DFT results

Tl₂BeIn₄F₈ [P4̄n2, no. 118], carriers: holes by hybrid DFT (HSE06) => minimum vertical separation between the two highest valence bands near the VBM (HSE06) 0.02 eV